First-principles data

compound	functional	remark	thermochemical onset at 0 K [eV]
process e⁻ + W(PF3)2 → W(PF3)⁻ + PF3 (DEA, gas phase)	ωB97M-V//ωB97X-D3(BJ)	not checked against measurements; a ground state's spin is unsure	0.09